crystal & symmetry & case & method & calculated max. energy gap near E$_{F}$ [eV] & calculated E$_{gap}$ (HOMO-LUMO) [eV] \\
\hline
cubic Sn$_{6}$SiO$_{8}$ & F$\bar{4}$3m & - & BEEF-vdW & 1.795 & 1.795 \\
orthorhombic In$_{2}$GaP$_{3}$ & Pmm2 & - & HSE06 & 1.659 & 1.659 \\
orthorhombic In$_{4}$Ga$_{3}$P$_{6}$As & Imm2 & substitutional antimony impurity at the phosphorus site (SbP) (site 6 of 6), 1 out of 12 & optB88-vdW & 0.312 & 0.312 \\
NaCaCrH6 & F-43m & - & LDA & 1.259 & 1.259 \\